Simulation summary

## La2PdZnAs2O2 [P-4m2], neutral La vacancy defect, 32 atoms per supercell
DFT (PBEsol) results
density of states within about 0.4 eV of the Fermi level: 0.380 states/eV per atom

## Cs2Mo3As3 [P-6m2]
r2SCAN+rVV10+SOC results
density of states within about 0.4 eV of the Fermi level: 0.510 states/eV per atom

## Y4SiAs2Se [I-4m2], Sb at the Se position, 1/8 substitution
DFT (PBEsol) results
density of states within about 0.4 eV of the Fermi level: 0.245 states/eV per atom

## TaFeTe2 [P3m1], sheet, 3 layers
TASK results
remark: doubtful
work function: 3.82 eV

## Hf5Fe2Au [I4/mcm], neutral Fe vacancy, 32-atom cell
DFT (r2SCAN) results
mean outward shift of the defect site's first shell of neighbours: 0.052 Å
largest shift of a host atom: 0.116 Å

## Sr2Zn5Sn3 [P4mm], neutral Sr vacancy defect (next to 4 Sn and 12 Zn), 30-atom cell, chemical potentials of the pure elements
DFT (r2SCAN) results
formation energy: 3.25 eV

## AgCdInSe3 [Cm], (010) surface plane, film thickness 10.7 Å
DFT (PBEsol) results
calculated smallest direct gap: 0.910 eV

## YIrO4 [P21/c]
DFT (r2SCAN) results
formation energy: -2.10 eV/atom

## YAlCO [P6_3mc], (11-20) surface plane, film thickness 6.9 Å
MACE-MPA-0 (machine-learned potential) results
surface energy: 1.52 J/m2

## Na3Ca3AlSb4 [P6_3mc], neutral H interstitial, 44-atom cell, chemical potentials of the pure elements
optB88-vdW results
remark: doubtful: it includes the strain energy of another functional's geometry
formation energy: 0.87 eV

## MgHfTi2O7 [C2], neutral Ti vacancy, 33-atom cell
DFT (r2SCAN) results
calculated gap between filled and empty levels: 1.028 eV

## CaYPd6 [P4/mmm], neutral Y vacancy defect, 32-atom cell, chemical potentials of the pure elements
DFT (PBEsol) results
formation energy: 5.46 eV

## YScAs2O8 [I-4m2], neutral H interstitial, 36 atoms per supercell
r2SCAN+rVV10 results
net spin moment of the cell: 1 μB
largest spin moment on one atom: 0.208 μB

## zircon-type LuCrO4, neutral Cr vacancy defect, 36 atoms per supercell
DFT (r2SCAN) results
mean outward shift of the defect site's first shell of neighbours: 0.130 Å
largest shift of a host atom: 0.738 Å

## Pt2GeBi [Pbcm], (100) surface, 7.8 Å film
DFT (PBEsol) results
density of states within about 0.2 eV of the Fermi level: 0.562 states/eV per atom

## AlB7Sb8 [Imm2]
PET-OMat-S (machine-learned potential) results
shear modulus (Hill average): 44.89 GPa
Young's modulus (Hill average): 112.8 GPa
highest zone-centre vibration of the computed cell: 608.6 cm⁻¹
energy of mixing from AlSb and BSb in the P42/mnm structure: 95.64 meV/atom
Poisson's ratio (Hill average): 0.256
Vickers hardness (empirical estimate): 6.778 GPa